Simulation summary

Formula; Space group; Case; Theory; Lowest zone-center optical phonon frequency (negative if imaginary) [1/cm]
SrPtAs₂; P2/m, No. 10; -; DFT-r2SCAN; 84.62
TaPt2S3Se3; P3m1; -1.6% uniaxial strain along [1-100]; rVV10; 21.79